Calculated properties

Calculations on Pb<sub>5</sub>Se<sub>2</sub>Te<sub>3</sub>(100) surface in I4/mmm (thickness t = 4.5 Å) with hybrid DFT (HSE06) yield a computed smallest direct gap of 1.856 eV.
With DFT (LDA), we obtain for NbRu<sub>2</sub>Al(110) surface in P4/mmm (thickness t = 8.7 Å) a density of states within about 0.2 eV of the Fermi level of 0.572 states/eV per atom.